With mBEEF, we obtain for Mn2CoPt2Pd3 in Amm2 a magnetic moment per atom of 1.4 μB/atom. Calculations on Mn2Pd3Ni in C2/m with r²SCAN+SOC yield a DOS within ~0.2 eV of E_F of 0.588 states/eV per atom, a largest single-site spin moment (m_max) of 4.093 Bohr magnetons and a maximum absolute m_orb over all atomic sites of 0.066 Bohr magnetons.